Simulation summary

## Li5TaO5 (space group C2/m)
r2SCAN results
remark: without LO-TO splitting
maximum zone-center phonon frequency (no LO-TO splitting): 755 cm⁻¹

## TiFe2Ba3O9 (space group No. 186)
r2SCAN+U results
remark: without LO-TO splitting
maximum zone-center phonon frequency (no LO-TO splitting): 767 cm⁻¹